Calculations on Y4Hf3Zr3O18 [Cm] (pressurized to 5 GPa) with LDA yield a calculated energy gap of 2.82 eV.

With HSE, we obtain for InBiS2 [P2/c] a calculated energy gap of 0.00 eV.

With r2SCAN+D3(BJ), we obtain for Hf4ZrS8Te2 [C2/m] (remark: doubtful: the gap is so narrow that the bands may be crossed or inverted) a calculated energy gap of 0.10 eV.

Calculations on Hf3Cr2In3 [Immm] (antiferromagnetic order between adjacent (010) planes) with HSE yield a calculated energy gap of 0.00 eV.

With HSE, we obtain for Fe4IrCoGe2 [P-4m2] a calculated energy gap of 0.00 eV.

With LMBJ, we obtain for RbTaI6 [R-3m] a calculated energy gap of 1.64 eV.

With LAK, we obtain for Zr4S6SeTe [P3m1] (lattice fixed to that of Pt4S6SeTe) a calculated energy gap of 0.00 eV.

Calculations on C15 ZrFe2 [Fd-3m] (on the lattice of NpFe2) with HISS yield a calculated energy gap of 0.00 eV.

With LDA, we obtain for S (elemental sulfur) [P2_1/c] (pressurized to 8 GPa) a calculated energy gap of 1.64 eV. When S (native sulfur, Fddd) at ambient pressure is measured, the band gap is 2.6 eV (approximate).

Calculations on CdHg3Zn3Te7 [R3m] (under biaxial strain of +1.2% in the (0001) plane) with HSE yield a calculated energy gap of 0.75 eV.

With HSE, we obtain for BiNbO4 [Cmc21] (+2% uniaxial strain along [010]) a calculated energy gap of 3.58 eV. In experiments on unstrained BiNbO4 (phase not stated), the band gap is 2.6 eV.

Calculations on Cu3TeO3F3 [R3] with PBEsol+D3(BJ) yield a calculated energy gap of 0.00 eV.

With GGA-PBEsol, we obtain for MoW3NiSi7 [Pmm2] a calculated energy gap of 0.00 eV.

Calculations on C31H19N3 [Cc] (under biaxial strain of -1% in the (001) plane) with r2SCAN+D3(BJ) yield a calculated energy gap of 2.53 eV.

Calculations on dry ice (carbon dioxide) (pressurized to 1.5 GPa) with DD-RSH-CAM yield a calculated energy gap of 12.50 eV.

Calculations on VSeS [R-3m] with PBEsol+DMFT yield a calculated energy gap of 0.00 eV.